| Crystal | Case | Theory | Remark | Result |
|---|---|---|---|---|
| Si(100)-(2×1), with one H on each dimer atom, after adsorbing 5.1 HF per nm² | reaction HF(g) → HF(surface, split or whole), 1.18 nm² cell | HSE06//r²SCAN+rVV10 | r2SCAN+rVV10 missed its lab check on metals; a rebuilt layer, which a real surface needn't reach | average reaction energy from zero to this coverage -1.16 eV; average ΔE of reaction over the coverage range from 3.4 per nm² to the present coverage -1.26 eV |
| H-covered bixbyite In₂O₃(111) (6.8 H/nm², initially bare) | reaction 1/2 H2(g) → H(surface), 1.78 nm² cell | HSE06//r²SCAN+rVV10 | not checked against measurements; a rebuilt layer, which a real surface needn't reach; electrons probably enter the slab's conduction band, so it's sensitive to the cell and method; its electronic state is in doubt | average reaction energy from zero to this coverage -0.27 eV; average ΔE of reaction over the coverage range from 4.5 per nm² to the present coverage -0.08 eV |
| clean Mo(110) surface after uptake of 1.2 Br atoms/nm² | reaction 1/2 Br2(g) → Br(surface), 0.84 nm² cell | r²SCAN+rVV10 | this method missed its lab check | average reaction energy from zero to this coverage -3.08 eV |
| Si₀.₅Ge₀.₅(100)-(2×1), one H per dimer atom, with 1.6 H per nm² then replaced by F | reaction H(surface) + HF(g) → F(surface) + H2(g), 1.23 nm² cell | r²SCAN+rVV10 | this method missed its lab check on metals; one random arrangement of the alloy | average reaction energy from zero to this coverage -1.04 eV; average ΔE of reaction over the coverage range from 0.8 per nm² to the present coverage -1.06 eV |